Computed values

Q: What does r²SCAN give for Mo at the Ir(111)/β-Si3N4(0001) coincidence interface (one solute atom per 1.60 nm², matched at 25:3 surface cells, rotated by 30°, Si3N4 strained by 3.2% and 3.2%) (remark: not checked against measurements; an idealized interface, with no sites tried inside the Si3N4; the fracture surfaces are metastable; includes a transfer of charge that parted faces wouldn't have)?
A: The free-surface segregation energy from a substitutional site in bulk Ir (negative if bound) (solute on the Si3N4 fracture surface) is 2.33 eV.

Q: What does r²SCAN give for Sn segregated at the Σ7 (321)[-111] symmetric tilt grain boundary in fcc Ir (one solute atom per 0.83 nm²) (remark: not checked against measurements)?
A: The free-surface segregation energy from a substitutional site in bulk Ir (negative if bound) (solute at its most stable site on either fracture surface) is -3.24 eV.

Task: estimate the r²SCAN result for interfacial S at coincident Ir(111)/w-AlN(000-1) (N-terminated) (one solute atom per 0.77 nm², matched at 4:3 surface cells, rotated by 30°, AlN strained by 1% and 1%) (remark: not checked against measurements; an idealized interface, with no sites tried inside the AlN; the fracture surfaces are metastable; includes a transfer of charge that parted faces wouldn't have).
Answer: free-surface segregation energy from a substitutional site in bulk Ir (negative if bound) (solute on the AlN fracture surface) -3.45 eV